Simulation summary

| Formula | Space group | Case | Method | Result |
|---|---|---|---|---|
| (100)-oriented Ge1 Si1 surface | Ama2 | 9.8 Å film, hydrogen-capped | PBEsol | surface formation energy with respect to the bulk and H2 molecules 0.244 J/m² |
| B20 nickel monosilicide | P213 | platinum incorporated on the nickel sublattice, 1 in 16 | optB86b-vdW | density of states N(E) averaged over approximately E_F ± 0.4 eV 0.368 states/eV per atom |